{"compound": "InAlPAs", "space_group": "#8", "system": "neutral In-on-Al antisite (InAl) (next to 1 As and 3 P), 36-atom supercell", "method": "r2SCAN", "calculated widest gap in the density of states around E_F [eV]": 1.551, "calculated energy separation between the highest filled and lowest empty states [eV]": 1.551}
{"compound": "Zr12AlIn5N6", "space_group": "#189", "method": "SCAN+rVV10", "remark": "doubtful: it includes the strain energy of another functional's geometry", "heat of formation [eV/atom]": -1.30}
{"compound": "Mn4SnO8", "space_group": "#12", "method": "HSE06", "remark": "not the ground state", "calculated widest gap in the density of states around E_F [eV]": 2.904, "calculated energy separation between the highest filled and lowest empty states [eV]": 2.904, "maximum local spin moment [μ_B]": 3.521}
{"compound": "Ti2As (001) surface", "space_group": "#62", "system": "16.3 Å thick layer", "method": "optB88-vdW", "calculated band gap [eV]": 0.00}